C18H16CoN6O2S2 (space group P-1, #2) by r2SCAN+rVV10 => average net Bader charge per Co atom 1.44 e, average net Bader charge per C atom 0.41 e, average net Bader charge per O atom -1.24 e, average net Bader charge per N atom -1.36 e, average net Bader charge per H atom 0.09 e, average net Bader charge per S atom 0.20 e